DFT results

r2SCAN meta-GGA gives an In atom (with a share of the trapped electrons; neighbours O at 2.16, 2.19, 2.26, 2.29 and 2.35 Å; nearest metal In at 2.75 Å; 2.08 Å from the defect) at an O vacancy (charge 0; the missing O was bonded to 4 In; nearest metals In at 1.8 Å, In at 2.1 Å, In at 2.3 Å, In at 2.7 Å and Ga at 3.7 Å) in amorphous In-Ga oxide (In:Ga = 2:1) (remark: a learned potential made the glass) a Δns in the atomic sphere relative to the same atom without the defect of 0.10.
RPBE//rev-vdW-DF2 predicts that the reaction Hf(cyclo[CCHCHCHCH])CpCl2* → HfCpCl2* + cyclo[CCHCHCHCH]* on Si-terminated HfSi(210) (axes b < c < a) (remark: this method puts whole depositions too far uphill; an adsorbate's ring lies on the surface, and has nearly left its metal) has a reaction energy for separately adsorbed reactants and products of -0.77 eV.
DD-RSH-CAM gives As_O in rutile tin dioxide (P4_2/mnm, no. 136) (remark: the carriers may be the host's own; a charge may not be stable; this method missed its lab check) a highest stable charge q of 7 e.
LAK on r2SCAN geometries predicts that an O atom (bonded to 3 In; 3.03 Å from the defect) at an O vacancy holding one H (charge +1; as H on metal; the missing O was bonded to 2 Ga and 1 Zn; nearest metals Ga at 1.7 Å, Zn at 2.1 Å, Ga at 2.8 Å, Zn at 2.9 Å and In at 3.4 Å) in amorphous In-Ga-Zn-O (In:Ga:Zn = 2:1:2) (remark: such values missed their lab check; a learned potential made the glass; includes a lasting rearrangement of the glass) has a ¹⁷O quadrupole coupling constant (C_Q) of 3.96 MHz.
rev-vdW-DF2 gives the SiCl2F adsorbate on the Co/Si-terminated CoSi2(110) facet a net atoms-in-molecules (AIM) charge of the adsorbate of -0.20 e, a ΔΦ_ads at an area of 1.21 nm² per adsorbate of 0.41 eV and a highest harmonic wavenumber of the adsorbate of 835 cm⁻¹.
ωB97X-D3(BJ) gives the reaction of SiF4 with HN(CH3)2 to form SiF3N(CH3)2 and HF in the gas phase a distance between the newly bonded Si and N atoms in the first product of 1.67 Å, a Si-N Mayer BO (bond formed, product 1) of 1.26, a partial atomic charge (Hirshfeld) on Si in product 1 of 0.60 e, a length of the newly formed H–F bond in the second product of 0.93 Å and a Mayer bond order of the new H-F bond in the second product of 0.97.
r2SCAN meta-GGA predicts that nitrogen substituting for oxygen near the interface of amorphous Al2O3 on amorphous InGaZnO4 (6.6 Å into the amorphous InGaZnO4 from interface 2, at a site bonded to 2 Ga + 1 In + 1 Zn) (remark: one site in one model; a metastable level in HSE06; the glass itself may hold the carrier; includes a wider rearrangement of the stack; not converged with the cell's size; an unsure charge correction; its depth differs with its charge; the same calculation in HSE06 missed its lab check) has a +3/+2 CTL referenced to the VBM of amorphous InGaZnO4 of 1.25 eV and a +2/+1 CTL referenced to the VBM of amorphous InGaZnO4 of 1.18 eV.
r2SCAN+rVV10 predicts that a C atom (bonded to 3 H and C; one of 3 alike) of intact adsorbed tBuOH on (-111)-oriented monoclinic HfO2 after surface hydroxylation (2.3 × 10¹⁴ terminal and 2.3 × 10¹⁴ bridging OH groups/cm²) (coverage 0.76 per nm²) has a bond length d(C-H) of 1.09 Å, a r(C-C) of 1.53 Å and a Δz above the uppermost heavy atom of the adsorbate-free surface of 1.8 Å.
rev-vdW-DF2 gives the band of the C-C stretch of CH bonded to two C and Pt (mixed with the bend of CH bonded to two C and Pt; bend of CH bonded to two C, Ir and Pt; the highest in wavenumber of 3 such; one mode per cell) at the reacting site after the step Pt(MeCp)Me3 → C9H15Pt* + H* (Pt(MeCp)Me3 dissociates at a C-H bond of the ring's methyl) on pristine Ir(111) (1.0 nm² cell) (remark: such values missed their lab check in r2SCAN+rVV10; the product may have lower forms) an ω_harm of 1394 cm⁻¹.
r2SCAN+rVV10 predicts that the band of the C-C stretch of CH bonded to two C and Ru (mixed with the bend of CH bonded to two C and Ru; the higher in wavenumber of 2 such; 2 modes per cell) at the reacting site after the step N-H* + RuCp2 → N-Ru(C5H5)* + CpH on β-Si3N4(0001) with 6.0 NH2 and 6.0 NH per nm² (1.5 nm² cell) (remark: such values missed their lab check in r2SCAN+rVV10; the product may have lower forms) has an intensity-weighted mean harmonic frequency of 1370 cm⁻¹ and a harmonic wavenumber with deuterium substituted for hydrogen of 1342 cm⁻¹.
r2SCAN+rVV10 predicts that an O vacancy near the interface of Al2O3 on In-terminated InP(001) (0.1 Å into the amorphous Al2O3 from interface 1, the upper cation-terminated (001) face of InP against Al2O3, total charge 0, reaction: the O vacancy + H2 → 2 H on its cations) (remark: one path at one site in one model; the products have a lower arrangement; not checked against measurements) has a final-state energy relative to the isolated neutral site and gas-phase H2 of 0.53 eV.
r2SCAN+rVV10//rev-vdW-DF2 predicts that CH3CHCH2(ad) → CH2CHCH2(ad) + H(ad) on Al/Co-terminated CoAl(110) precovered with AlCl at 6.6 × 10¹⁴ cm⁻² (0.91 nm² cell) (remark: not checked against measurements; an adsorbed state may be short-lived; the slab's lower magnetic state isn't used) has a reaction energy for separately adsorbed reactants and products of 0.56 eV.